Computed values

Task: estimate the r2SCAN+rVV10 result for the reaction [C5H7O2]* + CoCp(CO)2 → [C5H7O2]Co(C5H5)(CO)* + CO (CoCp(CO)2 = dicarbonyl(cyclopentadienyl)cobalt) at a full inhibitor layer of acetylacetone (enol) (bound by Hacac → C5H7O2* + ½ H2; 2.5 per nm²) on bare Ru(0001) (1.57 nm² cell) (remark: not checked against measurements).
Answer: ΔE_r for forming the adsorbed products from the non-interacting reactants 1.59 eV and ΔE_r for non-interacting reactants going to non-interacting products 1.72 eV

Q: What does rev-vdW-DF2 give for the surface reaction Ti(CH3)2_ads → Ti(CH3)_ads + CH3_ads on Al3Ti(110), Al termination (remark: this method puts whole depositions too far uphill)?
A: The ΔE_rxn (species adsorbed separately) is 0.67 eV.

Task: estimate the r2SCAN+rVV10 result for the reaction Si-F + HF → Si-F + HF of one molecule with one Si-F bond in fluorosilicate glass (SiOF) with 7% F (modelled as Si36F8O68) (at one 1.58 Å bond picked as typical, with the attacked Si bonded to F at 1.58, O at 1.60, O at 1.61 and O at 1.61 Å, and the leaving F to 1 Si) (remark: this method missed its lab check on reaction energies; the glass is a bond-switching model; an exchange, so it measures only a rearrangement of the glass).
Answer: reaction energy ΔE (from the isolated molecule and bare glass, byproduct released as gas, negative if favorable) 0.00 eV

Q: What does r2SCAN+rVV10//rev-vdW-DF2 give for SiCl2F2* → SiClF2* + Cl* on the Si-terminated tetragonal WSi2(112) surface (remark: not checked against measurements)?
A: The ΔE_rxn (species adsorbed separately) is -1.44 eV.

Task: estimate the rev-vdW-DF2//r2SCAN+rVV10 result for the reaction N-H* + Si2Cl6 → N-Si(SiCl3)Cl2* + HCl (first ligand exchange; SiCl3 = trichlorosilyl) on β-Si3N4(0001) terminated with 6.0 NH2 and 6.0 NH groups per nm² (1.50 nm² supercell) (remark: not checked against measurements; other bonds change too).
Answer: energy change on going from the separated reactants to the separated products -0.28 eV, reaction energy to the adsorbed product state, referenced to the separated reactants, before desorption -1.13 eV and energy needed to release the adsorbed product into the gas phase 0.85 eV

Q: What does r2SCAN+rVV10//rev-vdW-DF2 give for the reaction C2H5* → C2H4* + H* on Al-terminated θ-CuAl2(001) precovered with 4.1 C2H5 per nm² (supercell area of 1.46 nm²) (remark: not checked against measurements; the surface itself rearranges)?
A: The ΔE_rxn (species adsorbed separately) is 0.11 eV.

Task: estimate the RPBE//rev-vdW-DF2 result for the reaction HI* → H* + I* on Mo/N-terminated β-Mo2N(001) (remark: not checked against measurements).
Answer: ΔE_rxn (species adsorbed separately) -2.16 eV

Task: estimate the rev-vdW-DF2//r2SCAN+rVV10 result for the reaction H* + H* → H2(g) (recombinative desorption) at neighbouring atoms of two dimers in one row (Ge-H and Ge-H) on H-covered Si(001)-2×1, with its top three layers of Ge (2.36 nm² supercell) (remark: not checked against measurements; its electronic state is in doubt).
Answer: ΔE_rxn (adsorbed products, before desorption) 1.37 eV and energy needed to release the adsorbed product into the gas phase -0.17 eV

Task: estimate the RPBE//r2SCAN+rVV10 result for the reaction SiCl3CH3(g) → SiCl2CH3* + Cl* (dissociative adsorption) at two neighbouring top atoms (bare Si and bare Si) on otherwise H-saturated 4H-SiC(0001) (0.98 nm² supercell) (remark: not checked against measurements; its electronic state is in doubt).
Answer: reaction energy relative to the separated reactants -1.34 eV

Q: What does HSE06-D3(BJ)//r2SCAN+rVV10 give for the reaction [C4H12NSi]* + Mo(cht)(CO)3 → [C4H12NSi]Mo(cht)(CO)2* + CO (Mo(cht)(CO)3 = tricarbonyl(cycloheptatriene)molybdenum) at a full inhibitor layer of bis(dimethylamino)dimethylsilane (bound by SiMe2(NMe2)2 + H* → SiC4H12N* + C2H7N; 1.8 per nm²) on OH-terminated amorphous Al2O3 (7.2 OH nm⁻²) (surface cell area 1.11 nm²) (remark: not checked against measurements; one patch of a glass that a learned potential made; the slab has a lower form)?
A: The ΔE_r for forming the adsorbed products from the non-interacting reactants is 0.81 eV and the ΔE_r for non-interacting reactants going to non-interacting products is 1.01 eV.

Q: What does rev-vdW-DF2 give for decomposition of adsorbed CH2NH to adsorbed CH2 and adsorbed NH on Ni/Si-terminated NiSi(111) (remark: not checked against measurements)?
A: The ΔE_rxn (species adsorbed separately) is -0.30 eV.

Q: What does r2SCAN+rVV10 give for the reaction Cl* + H* → HCl(g) (recombinative desorption) at neighbouring atoms of two dimers in one row (Si-Cl and Si-H) on otherwise clean silicon (001)-2×1 surface with one antimony atom just beneath the site (2.36 nm² supercell) (remark: not checked against measurements)?
A: The energy of reaction to the separated products is 2.92 eV, the ΔE_rxn (adsorbed products, before desorption) is 2.51 eV and the energy needed to release the adsorbed product into the gas phase is 0.41 eV.

Task: estimate the rev-vdW-DF2 result for the reaction acac* + H2O* → Hacac* + OH* on Rh(211) (Hacac: acetylacetone (enol), acac: acetylacetonate) (remark: not checked against measurements).
Answer: ΔE_rxn (species adsorbed separately) -0.24 eV

Task: estimate the rev-vdW-DF2//r2SCAN+rVV10 result for the reaction Cl* + H* → HCl(g) (recombinative desorption) at the two atoms of one dimer (Ge-Cl and Ge-H) on Ge(001)-(2×1):H surface, apart from the reacting sites (2.56 nm² supercell) (remark: not checked against measurements).
Answer: energy of reaction to the separated products 1.72 eV

Q: What does optB88-vdW//rev-vdW-DF2 give for the dissociation step *BHOH → *BH + *OH on the (111) facet of Mo (remark: not checked against measurements)?
A: The ΔE_rxn (species adsorbed separately) is -0.14 eV.

Q: What does HSE06-D3(BJ)//r2SCAN+rVV10 give for the reaction Hf-O-H* + TiCl4 → Hf-O-TiCl3* + HCl (next cycle's ligand exchange; following O-H* + HfCl4 → O-HfCl3* + HCl and then O-HfCl3* + H2O → O-HfCl2(OH)* + HCl and then O-HfCl2(OH)* + H2O → O-HfCl(OH)2* + HCl and then O-HfCl(OH)2* + H2O → O-Hf(OH)3* + HCl; the grafted Hf is bonded to one O and one OH of the surface) on low-cristobalite SiO2(101) with 4.9 single silanol groups per square nanometre (1.63 nm² supercell) (remark: not checked against measurements)?
A: The reaction energy ΔE, separated reactants → separated products, at the most favorable site found is -0.54 eV.

Task: estimate the r2SCAN+rVV10//rev-vdW-DF2 result for the dissociation of adsorbed SiHF2 into adsorbed SiF2 and H on Ir(111) (remark: not checked against measurements).
Answer: ΔE_rxn (species adsorbed separately) -1.17 eV

Task: estimate the RPBE//r2SCAN+rVV10 result for the etch step (*Si)2(*SiH)SiH + H(g) → (*Si)2SiH2 + *SiH (H• breaking the Si-Si dimer bond; doped with As; As in place of a subsurface Si, two bonds from the site) on Si(100)-(2×1) passivated with one H per dimer atom (two per dimer) (1.18 nm² supercell) (remark: not checked against measurements).
Answer: reaction energy from the separated reactants to the product -1.75 eV and reaction energy from the separated reactants to the product, at the best site found -1.84 eV

Task: estimate the RPBE//rev-vdW-DF2 result for the reaction SiClF2* → SiClF* + F* on Si-terminated MnP-type RhSi(011) (axes b < a < c) (remark: not checked against measurements).
Answer: ΔE_rxn (species adsorbed separately) -0.42 eV

Task: estimate the RPBE//rev-vdW-DF2 result for the dissociation of adsorbed CH3NHC into adsorbed CH3NC and H on Co(0001) (remark: not checked against measurements).
Answer: ΔE_rxn (species adsorbed separately) 0.09 eV

Task: estimate the rev-vdW-DF2 result for the H-elimination step cyclo[CH2CH2CH2CHCH]* → cyclo[CH2CH2CHCHCH]* + H* on a NiAl(110) slab with Al/Ni termination (remark: not checked against measurements).
Answer: ΔE_rxn (species adsorbed separately) 0.42 eV

Task: estimate the rev-vdW-DF2 result for Si3H8(a) → SiH3SiHSiH3(a) + H(a) on the Si-terminated (110) face of Mo3Si (remark: not checked against measurements; an adsorbate has partly split).
Answer: ΔE_rxn (species adsorbed separately) -0.19 eV

Task: estimate the RPBE//rev-vdW-DF2 result for the reaction Al(CH3CH(CH2)CH3)2F* → Al(CH3CH(CH2)CH3)F* + CH3CH(CH2)CH3* on Al-terminated γ-TiAl(110) (remark: this method puts whole depositions too far uphill).
Answer: ΔE_rxn (species adsorbed separately) -0.27 eV

Q: What does RPBE//rev-vdW-DF2 give for decomposition of adsorbed CH2CH to adsorbed CH2 and adsorbed CH on Al/Rh-terminated RhAl(110) (remark: not checked against measurements)?
A: The ΔE_rxn (species adsorbed separately) is 1.16 eV.